When an O atom (bonded to 1 In, 1 Ga and 2 Zn; 2.50 Å from the defect) at an O vacancy holding two H (charge 0; as two H on metals; the missing O was bonded to 2 In and 2 Ga; nearest metals Ga at 1.8 Å, In at 2.1 Å, Ga at 2.4 Å, In at 2.5 Å and In at 3.6 Å) in amorphous InGaZnO4 (cooled at 270 K/ps) is calculated with LAK on r2SCAN geometries (remark: such values missed their lab check; a learned potential made the glass; the sign means little, as η is near 1), the ¹⁷O quadrupole coupling C_Q (eQV_zz/h) is 4.72 MHz.